Computed values

* gas-phase formation of BCl2N(CH3)2 and SiH3Cl from BCl3 and SiH3N(CH3)2 via ligand exchange: r2SCAN-D4//ωB97X-D3(BJ) (remark: not checked against measurements) reaction enthalpy ΔHr (298 K) -105.9 kJ/mol
* gas-phase reaction MoCl5 + HF → MoFCl4 + HCl: r2SCAN-D4//PBE0-D3(BJ) (remark: not checked against measurements) ΔrH(298 K) -16.0 kJ/mol
* gas-phase reaction Al(NEt2)3 → Al(NHEt)(NEt2)2 + C2H4: PBE0-D3(BJ) (remark: not checked against measurements) ΔrH(298 K) 82.5 kJ/mol, reaction entropy at 298 K and 1 bar 185 J/(mol K)
* the gas-phase insertion SiHCl3 + SiCl2 → SiHCl2SiCl3: CCSD(T)//ωB97X-D3(BJ) reaction enthalpy ΔHr (298 K) -132.4 kJ/mol
* gas-phase reaction SiH3Cl + H2O → SiH3(OH) + HCl: ωB97M-V//PBE0-D3(BJ) ΔrH(298 K) 5.6 kJ/mol, reaction Gibbs energy, ΔrG, at T = 298 K and p = 1 bar 4 kJ/mol, reaction Gibbs energy, ΔrG, at T = 500 K and p = 1 bar 3 kJ/mol, reaction Gibbs energy, ΔrG, at T = 700 K and p = 1 bar 2 kJ/mol
* gas-phase reaction Pd(dmap)2 + H2O → Pd(OH)(dmap) + Hdmap, dmap: 1-dimethylamino-2-propoxo: r2SCAN-D4//PBE0-D3(BJ) (remark: not checked against measurements) ΔrH(298 K) 174.4 kJ/mol
* gas-phase reaction Sn(dmap)2 + H2O → Sn(OH)(dmap) + Hdmap, dmap: 1-dimethylamino-2-propoxo: r2SCAN-D4//PBE0-D3(BJ) (remark: not checked against measurements) ΔrH(298 K) 43.2 kJ/mol
* gas-phase reaction Sc(OEt)3 + H2O → Sc(OH)(OEt)2 + EtOH: r2SCAN-D4//PBE0-D3(BJ) (remark: not checked against measurements) ΔrH(298 K) 9.9 kJ/mol
* gas-phase reaction RhI3 + SiH4 → RhHI2 + SiH3I: ωB97M-V//PBE0-D3(BJ) (remark: not checked against measurements; a ground state's spin is unsure) ΔrH(298 K) -22.3 kJ/mol, reaction Gibbs energy, ΔrG, at T = 298 K and p = 1 bar -31 kJ/mol, reaction Gibbs energy, ΔrG, at T = 500 K and p = 1 bar -39 kJ/mol, reaction Gibbs energy, ΔrG, at T = 700 K and p = 1 bar -48 kJ/mol
* the gas-phase reaction Cu(dmap)2 + NH3 → Cu(NH2)(dmap) + Hdmap, dmap: 1-dimethylamino-2-propoxo: ωB97M(2)//PBE0-D3(BJ) (remark: not checked against measurements) ΔrH(298 K) 110.7 kJ/mol
* gas-phase reaction Al(OiPr)3 + NH3 → Al(NH2)(OiPr)2 + iPrOH: PBE0-D3(BJ) (remark: not checked against measurements) ΔrH(298 K) 45.6 kJ/mol, reaction entropy at 298 K and 1 bar 60 J/(mol K)
* gas-phase reaction TiCpCl3 → TiCl3 + Cp: r2SCAN-D4//PBE0-D3(BJ) (remark: not checked against measurements) heat of reaction, ΔH, at 298 K 314.3 kJ/mol
* gas-phase reaction GeI4 + NH3 → GeI3(NH2) + HI: r2SCAN-D4//PBE0-D3(BJ) (remark: not checked against measurements) ΔrH(298 K) 60.7 kJ/mol
* gas-phase reaction WCl5 + HOSiH2OSiH2OH → W(OSiH2OSiH2OH)Cl4 + HCl, second reactant: a molecular model of a pair of neighbouring silanols; surface modeled: silica: r2SCAN-D4//ωB97X-D3(BJ) (remark: not checked against measurements; the new group bends back onto the metal, which a surface may not allow; strong spin-orbit coupling is left out) reaction enthalpy ΔHr (298 K) -77.3 kJ/mol
* the gas-phase reaction CH3NHCH2CH2N(CH3)CH3 → CH3N(CH3)CHCH2 + CH3NH2: rev-vdW-DF2//PBE0-D3(BJ) (remark: not checked against measurements) heat of reaction, ΔH, at 298 K 34.5 kJ/mol
* the gas-phase reaction ZnH(OSiMe3) → Zn + SiMe3(OH): CCSD(T)//PBE0-D3(BJ) (remark: not checked against measurements) ΔrH(298 K) 64.6 kJ/mol